[r2SCAN-D4//ωB97X-D3(BJ)] removal of one iodine atom from an isolated ReI4 molecule to leave ReI3 (remark: not checked against measurements): energy required to break the bond at T = 0 K = 2.34 eV
[PBE0-D3(BJ)//ωB97X-D3(BJ)] gas-phase In(NCO)2 fragmentation yielding In(NCO) and NCO (remark: not checked against measurements): energy required to break the bond at T = 0 K = 1.76 eV
[PBE0-D3(BJ)//ωB97X-D3(BJ)] removal of one fluorine atom from an isolated IrFCl2 molecule to leave IrCl2 (remark: not checked against measurements): energy required to break the bond at T = 0 K = 3.21 eV
[B2GP-PLYP-D3(BJ)//ωB97X-D3(BJ)] gas-phase dissociation Mo(NtBu)2(NH2) → Mo(NtBu)2 + NH2 (remark: not checked against measurements; a ground state's spin is unsure): energy required to break the bond at T = 0 K = 4.15 eV
[ωB97M-V//ωB97X-D3(BJ)] removal of one fluorine atom from an isolated WF2 molecule to leave WF (remark: not checked against measurements; a ground state's spin is unsure): energy required to break the bond at T = 0 K = 6.61 eV
[r2SCAN-D4//ωB97X-D3(BJ)] gas-phase RuF(CO)4 fragmentation yielding RuF(CO)3 and CO (remark: not checked against measurements): energy required to break the bond at T = 0 K = 1.23 eV
[PBE0-D3(BJ)//ωB97X-D3(BJ)] removal of one oxygen atom from an isolated GeOBr molecule to leave GeBr (remark: not checked against measurements): energy required to break the bond at T = 0 K = 4.01 eV
[PBE0-D3(BJ)//ωB97X-D3(BJ)] the gas-phase dissociation NClBr2 → NBr2 + Cl (remark: not checked against measurements): energy required to break the bond at T = 0 K = 1.51 eV
[PBE0-D3(BJ)//ωB97X-D3(BJ)] gas-phase dissociation GeF4(SMe2) → GeF4 + Me2S (remark: not checked against measurements): energy required to break the bond at T = 0 K = 0.52 eV
[B2GP-PLYP-D3(BJ)//ωB97X-D3(BJ)] gas-phase dissociation Si(OMe)2 → Si(OMe) + OCH3 (remark: not checked against measurements): energy required to break the bond at T = 0 K = 4.77 eV
[ωB97M-V//ωB97X-D3(BJ)] removal of one fluorine atom from an isolated GeFI molecule to leave GeI (remark: not checked against measurements): energy required to break the bond at T = 0 K = 5.27 eV
[PBE0-D3(BJ)//ωB97X-D3(BJ)] bond breaking in a free LuF molecule to give neutral Lu and F atoms (remark: not checked against measurements; includes a large, rough spin-orbit shift; an atom's spin-orbit lowering may be too small): energy required to break the bond at T = 0 K = 7.16 eV
[B2GP-PLYP-D3(BJ)//ωB97X-D3(BJ)] the gas-phase dissociation Ta(NtBu)Cl3 → TaCl3 + NtBu (remark: not checked against measurements; a ground state's spin is unsure): energy required to break the bond at T = 0 K = 6.64 eV
[CCSD(T)//ωB97X-D3(BJ)] gas-phase dissociation EtCHO → C2H5 + HCO, parent molecule: propanal (remark: not checked against measurements): energy required to break the bond at T = 0 K = 3.53 eV
[r2SCAN-D4//ωB97X-D3(BJ)] gas-phase B(CF3)2 fragmentation yielding B(CF3) and CF3 (remark: not checked against measurements): energy required to break the bond at T = 0 K = 3.55 eV
[CCSD(T)//ωB97X-D3(BJ)] gas-phase dissociation Mo(O)Et → MoEt + O (remark: not checked against measurements; some of this molecule's thresholds have a large triples correction): energy required to break the bond at T = 0 K = 6.21 eV
[PBE0-D3(BJ)//ωB97X-D3(BJ)] removal of one chlorine atom from an isolated GaClBr molecule to leave GaBr (remark: not checked against measurements): energy required to break the bond at T = 0 K = 2.16 eV
[B2GP-PLYP-D3(BJ)//ωB97X-D3(BJ)] the gas-phase dissociation FeCpCl → FeCl + Cp (remark: not checked against measurements; a ground state's spin is unsure): energy required to break the bond at T = 0 K = 3.78 eV
[ωB97M-V//ωB97X-D3(BJ)] gas-phase dissociation IrCp(py) → IrCp + pyridine, py: pyridine (remark: not checked against measurements): energy required to break the bond at T = 0 K = 3.53 eV
[ωB97M-V//ωB97X-D3(BJ)] gas-phase dissociation InF3(thf) → InF2(thf) + F, thf: tetrahydrofuran (remark: not checked against measurements): energy required to break the bond at T = 0 K = 4.74 eV
[CCSD(T)//ωB97X-D3(BJ)] removal of one chlorine atom from an isolated RuOCl4 molecule to leave RuOCl3 (remark: not checked against measurements; some of this molecule's thresholds have a large triples correction): energy required to break the bond at T = 0 K = 1.64 eV
[r2SCAN-D4//ωB97X-D3(BJ)] removal of one chlorine atom from an isolated InCl3(NH3) molecule to leave InCl2(NH3) (remark: not checked against measurements): energy required to break the bond at T = 0 K = 3.93 eV
[r2SCAN-D4//ωB97X-D3(BJ)] the gas-phase dissociation HfCpBr → HfBr + Cp (remark: not checked against measurements; a ground state's spin is unsure): energy required to break the bond at T = 0 K = 4.76 eV
[CCSD(T)//ωB97X-D3(BJ)] removal of one hydrogen atom from an isolated AlH(SH) molecule to leave Al(SH) (remark: not checked against measurements): energy required to break the bond at T = 0 K = 1.75 eV